DFT results

r2SCAN+rVV10 gives Ge2As2Se5 (space group P-3m1) an energy above the convex hull of 98 meV per atom, a cohesion energy of 3.21 eV per atom and a mass density of 5.65 g cm⁻³.
r²SCAN gives Ca5Si2N6 (space group C2/c) (at 600 K) a κ_ph of 1.6 W/m-K, a monoisotopic lattice thermal conductivity of 1.6 W/m-K, a lattice thermal conductivity including grain-boundary scattering (100 nm grains) of 1.6 W/m-K, a thermal diffusivity of the lattice of 0.61 mm²/s, a C_V of 2.66 MJ/(m³ K) and a heat-capacity-weighted anharmonic linewidth (% of frequency) of 5.4.